DFT results

Formula & System & Functional & Remark & Isotropic ¹⁷⁷Hf hyperfine coupling a [MHz] & Axial ¹⁷⁷Hf hyperfine coupling b (A∥ = a + 2b) [MHz] \\
\hline
monoclinic hafnia & lutetium on the hafnium site neighboring fluorine on the oxygen site ($\mathrm{Lu_{Hf}}$–$\mathrm{F_{O}}$), charge +1, spin 1/2, on the O site with 3 Hf at a mean 2.08 Å, about C1 symmetry, nucleus: Hf with 7 O at 2.04 to 2.24 Å, 2.15 Å from the atom with the most spin & DD-PBE0 on HSE06 geometries & the isotropic part lacks core polarization & -16.4 & -0.71 \\